Computed values

| formula | space group | case | theory | remark | result |
|---|---|---|---|---|---|
| monoclinic HfO$_2$ | P2$_1$/c | vacancy–vacancy defect pair (V$_{\mathrm{O}}$–V$_{\mathrm{O}}$) | DFT (r2SCAN) | - | binding energy (positive if they attract) (v_O(-1) + v_O(-1) → v_O–v_O(-2)) 0.45 eV; binding energy (positive if they attract) (v_O(-2) + v_O(-1) → v_O–v_O(-3)) 0.48 eV |
| 4H-CSi | - | vacancy–vacancy defect pair (V$_{\mathrm{Si}}$–V$_{\mathrm{Si}}$) | DFT (r2SCAN) | v_Si–v_Si(-2) can rearrange into a lower defect; v_Si can rearrange into a lower defect | binding energy (positive if they attract) (v_Si(-1) + v_Si(-1) → v_Si–v_Si(-2)) -0.74 eV |